| compound | symmetry | system | theory | remark | result |
|---|---|---|---|---|---|
| ordered Cs0.5K0.5F | #166 | at the lattice parameters of CsAgF2 | PW91 | doubtful | orientationally averaged effective hole mass (harmonic average) 2.925 m₀ |
| In2NAs | #115 | - | PET-MAD-S 1.6 (machine-learned potential) | - | G_Hill 34.09 GPa; Hill Young's modulus E_H 90.48 GPa; single-crystal elastic constant C11 147.0 GPa; single-crystal elastic constant C12 48.40 GPa; single-crystal elastic constant C13 72.81 GPa; single-crystal elastic constant C33 105.1 GPa |
| V2MnCoP2 | R3m | - | PBE | - | G_Hill 101.9 GPa; Hill Young's modulus E_H 262.3 GPa; single-crystal elastic constant C11 347.0 GPa; single-crystal elastic constant C12 138.3 GPa; single-crystal elastic constant C13 129.0 GPa; single-crystal elastic constant C33 358.5 GPa |
| CoSi | #225 | - | PBE | - | near-Fermi-level density of states (DOS, window half-width ≈ 0.2 eV) 0.787 states/eV per atom; average band velocity magnitude at E_F 4.121 10⁵ m/s; energy per atom referenced to the P213 structure 700.2 meV per atom |
| ordered BaZr0.5Ti0.5O3 | #25 | +0.75% axial strain in the [001] direction | r2SCAN | doubtful | average electron effective mass 1.11 m₀ |
| Hf2GeSiO8 | I-4 | -1.5% biaxial strain in the (110) plane | PBE | doubtful | total energy per atom referenced to zero strain 5.689 meV per atom |
| SrCdAsBr | Pmm2 | - | PBEsol | - | ΔE_f -0.92 eV/atom |
| MnRh2Ti | Fm-3m | - | PBEsol | - | lattice constant a 6.062 angstrom; density ρ 9.203 g/cm^3; mean NN distance 2.625 angstrom |
| MoReTe4 | #187 | - | rVV10 | - | density ρ 8.175 g/cm^3; mean NN distance 2.753 angstrom; lattice constant a 3.662 angstrom; c lattice constant 13.86 angstrom; ⟨d_NN⟩ (Te site, 3-fold coordination) 2.753 angstrom |
| RhCo2 | #164 | - | PW91 | - | magnetic moment 1.34 Bohr magnetons per atom |
| CoNiSi2 | #31 | - | PBE | - | lattice constant a 3.159 angstrom; unit-cell parameter b 5.222 angstrom; c lattice constant 5.800 angstrom; density ρ 6.032 g/cm^3; mean NN distance 2.278 angstrom; shortest bond length from Co to its first coordination sphere 2.292 angstrom |
| ZrS2 | #164 | - | HSE06 | - | calculated direct band gap 2.287 eV |
| ordered In0.75Al0.25Sb0.25P0.75 | #25 | - | PBEsol | - | calculated energy band gap 0.28 eV |
| cubic Li3Bi | - | - | PBE | - | calculated direct band gap 0.991 eV |
| Zn2PCl | #156 | +3% biaxial strain parallel to (0001) | PBEsol+D3(BJ) | - | total energy per atom referenced to zero strain 16.57 meV per atom; average in-plane stress (tensile positive) 4.056 GPa |
| OsO3 | #221 | - | r2SCAN | - | B_0 249 GPa |